the reaction RhO(CH2CHCHCH2)* → Rh(CH2CHCHCH2)* + O* on Rh(100); harmonic transition-state theory on optB88-vdW//rev-vdW-DF2 (remark: the same calculation in rev-vdW-DF2 missed its lab check on barriers); log10 of the forward rate constant in s⁻¹ (200 °C) 11.1; log10 of the forward rate constant in s⁻¹ (300 °C) 11.5; log10 of the forward rate constant in s⁻¹ (400 °C) 11.8; log10 of the backward rate constant in s⁻¹ (300 °C, per site at unit coverages) 10.4
the reaction Ir(MeCp)(chd)* → Ir(chd)* + (MeCp)* on Ir(211) precovered with 1.6 (MeCp) per nm², 1.82 nm² cell, chd: 1,3-cyclohexadiene; harmonic transition-state theory on RPBE//rev-vdW-DF2 (remark: an adsorbate's ring lies on the surface, and has nearly left its metal; may be too fast, as any rise to the separated fragments isn't counted; the reactant is unbound in this method, so this means little); log10 of the forward rate constant in s⁻¹ (200 °C) 13.0; log10 of the forward rate constant in s⁻¹ (300 °C) 13.1; log10 of the forward rate constant in s⁻¹ (400 °C) 13.1
elementary step Mo(C6H6)(CO)3* + O* ⟶ Mo(C6H6)(CO)2* + CO2* on O-precovered Mo(110) at 9.1 O per nm², simulation cell of 1.75 nm² in the surface plane; harmonic transition-state theory on r²SCAN+rVV10//rev-vdW-DF2 (remark: the same calculation in rev-vdW-DF2 missed its lab check on clean surfaces' barriers; the barrier may be far too high, as the path may not begin at the reactant's lowest pose; may be too fast, as any rise to the separated fragments isn't counted); log10 of the forward rate constant in s⁻¹ (200 °C, per site at unit coverages) -37.9; log10 of the forward rate constant in s⁻¹ (300 °C, per site at unit coverages) -29.0; log10 of the forward rate constant in s⁻¹ (400 °C, per site at unit coverages) -22.7
elementary step CH3CH2I* → CH3CHI* + H* over Ru(0001) in the presence of 1.3 adsorbed PhEt molecules per nm², 1.59 nm² cell, PhEt: ethylbenzene; harmonic transition-state theory on rev-vdW-DF2 (remark: this method missed its lab check on clean surfaces' barriers; further bonds break past the saddle); log10 of the forward rate constant in s⁻¹ (200 °C) 0.4; log10 of the forward rate constant in s⁻¹ (300 °C) 2.6; log10 of the forward rate constant in s⁻¹ (400 °C) 4.2